{"formula": "SrGa2As2", "sg": "P21/c", "case": "-3% biaxial strain in the (001) plane", "xc": "MACE-MPA-0 (machine-learned potential)", "energy relative to the unstrained cell [meV/atom]": 8.072, "mean in-plane stress, positive in tension [GPa]": -1.726}
{"formula": "hexagonal-diamond Ge", "sg": "P63/mmc", "case": "+2.4% shear strain between [11-20] and [0001]", "xc": "PET-MAD-S 1.6 (machine-learned potential)", "energy relative to the unstrained cell [meV/atom]": 1.340, "shear stress [GPa]": 0.769}
{"formula": "SiGe", "sg": "Pmma", "case": "+2.4% uniaxial strain along [001]", "xc": "Tersoff (force field)", "energy relative to the unstrained cell [meV/atom]": 3.982, "uniaxial stress, positive in tension [GPa]": 2.518}
{"formula": "InGaO3", "sg": "R32", "case": "-1.5% biaxial strain in the (11-20) plane", "xc": "DFT-PBE", "energy relative to the unstrained cell [meV/atom]": 4.780, "mean in-plane stress, positive in tension [GPa]": -4.221}
{"formula": "GaAl2AsSb2", "sg": "P3m1", "case": "-0.75% biaxial strain in the (0001) plane", "xc": "DFT (LDA)", "energy relative to the unstrained cell [meV/atom]": 1.235, "mean in-plane stress, positive in tension [GPa]": -1.039}
{"formula": "KNbO3", "sg": "Pm-3m", "case": "-2% biaxial strain in the (001) plane", "xc": "CHGNet 0.3.0 (machine-learned potential)", "energy relative to the unstrained cell [meV/atom]": 13.66, "mean in-plane stress, positive in tension [GPa]": -8.450}
{"formula": "ordered Ge0.25Si0.75O2", "sg": "P2/m", "case": "-1.2% uniaxial strain along [100]", "xc": "PET-OMat-S (machine-learned potential)", "energy relative to the unstrained cell [meV/atom]": 1.064, "uniaxial stress, positive in tension [GPa]": -3.444}
{"formula": "Na2BiSbO6", "sg": "R3", "case": "+1% biaxial strain in the (0001) plane", "xc": "DFT-PBE", "energy relative to the unstrained cell [meV/atom]": 1.823, "mean in-plane stress, positive in tension [GPa]": 2.239}
{"formula": "TaNbO5", "sg": "Pm", "case": "-2.25% uniaxial strain along [100]", "xc": "MACE-MPA-0 (machine-learned potential)", "remark": "doubtful", "energy relative to the unstrained cell [meV/atom]": 4.058, "uniaxial stress, positive in tension [GPa]": -3.977}
{"formula": "RbKAs2F12", "sg": "P-1", "case": "-1.6% biaxial strain in the (001) plane", "xc": "DFT-PBEsol", "energy relative to the unstrained cell [meV/atom]": 0.624, "mean in-plane stress, positive in tension [GPa]": -0.425}
{"formula": "TaNb2P3", "sg": "Fdd2", "case": "+1.5% biaxial strain in the (001) plane", "xc": "PET-OMAD-S (machine-learned potential)", "energy relative to the unstrained cell [meV/atom]": 7.243, "mean in-plane stress, positive in tension [GPa]": 4.995}
{"formula": "MoFe2B4", "sg": "Immm", "case": "+1.5% biaxial strain in the (100) plane", "xc": "PET-OMat-S (machine-learned potential)", "energy relative to the unstrained cell [meV/atom]": 6.713, "mean in-plane stress, positive in tension [GPa]": 8.355}
{"formula": "ordered Sn0.5Ge0.25Si0.25", "sg": "Pmm2", "case": "+0.75% biaxial strain in the (001) plane", "xc": "GFN1-xTB (tight binding)", "energy relative to the unstrained cell [meV/atom]": 0.696, "mean in-plane stress, positive in tension [GPa]": 0.547}
{"formula": "MgZnGeO4", "sg": "Imma", "case": "+2% uniaxial strain along [100], other dimensions held", "xc": "DFT-PBEsol", "energy relative to the unstrained cell [meV/atom]": 3.767, "uniaxial stress, positive in tension [GPa]": 5.865}
{"formula": "cubic LaAlO3", "case": "+2% biaxial strain in the (001) plane", "xc": "optB86b-vdW", "energy relative to the unstrained cell [meV/atom]": 9.590, "mean in-plane stress, positive in tension [GPa]": 7.061}
{"formula": "YAlO3", "sg": "R-3c", "case": "+1.5% biaxial strain in the (0001) plane, other dimensions held", "xc": "PET-MAD-S 1.6 (machine-learned potential)", "energy relative to the unstrained cell [meV/atom]": 7.635, "mean in-plane stress, positive in tension [GPa]": 7.756}
{"formula": "ScAlNb2O8", "sg": "C222", "case": "+1.2% biaxial strain in the (010) plane", "xc": "PET-OMat-S (machine-learned potential)", "energy relative to the unstrained cell [meV/atom]": 3.314, "mean in-plane stress, positive in tension [GPa]": 3.456}
{"formula": "Ga3AlIn2N6", "sg": "P31m", "case": "-3% uniaxial strain along [1-100]", "xc": "GFN1-xTB (tight binding)", "energy relative to the unstrained cell [meV/atom]": 4.690, "uniaxial stress, positive in tension [GPa]": -3.575}
{"formula": "wurtzite CdS", "sg": "P63mc", "case": "+2% uniaxial strain along [11-20]", "xc": "MACE-MPA-0+D3(BJ) (machine-learned potential)", "energy relative to the unstrained cell [meV/atom]": 0.853, "uniaxial stress, positive in tension [GPa]": 0.559}
{"formula": "cubic perovskite CsCdCl3", "case": "+1.5% biaxial strain in the (001) plane", "xc": "DFT-PBE", "energy relative to the unstrained cell [meV/atom]": 2.266, "mean in-plane stress, positive in tension [GPa]": 0.776}
{"formula": "B2 CuZr", "case": "+1% biaxial strain in the (111) plane", "xc": "EAM (force field)", "energy relative to the unstrained cell [meV/atom]": 2.494, "mean in-plane stress, positive in tension [GPa]": 2.335}
{"formula": "Ga2CO", "sg": "P3m1", "case": "-0.5% uniaxial strain along [11-20]", "xc": "PET-OMat-S (machine-learned potential)", "energy relative to the unstrained cell [meV/atom]": 0.171, "uniaxial stress, positive in tension [GPa]": -0.986}
{"formula": "LaYAl2O6", "sg": "P4/mmm", "case": "+0.75% shear strain between [110] and [001]", "xc": "DFT-PBE", "energy relative to the unstrained cell [meV/atom]": 0.272, "shear stress [GPa]": 1.084}
{"formula": "Cu6ZnGe", "sg": "P-6m2", "case": "-1% uniaxial strain along [0001]", "xc": "PET-OMAD-S (machine-learned potential)", "energy relative to the unstrained cell [meV/atom]": 0.654, "uniaxial stress, positive in tension [GPa]": -1.794}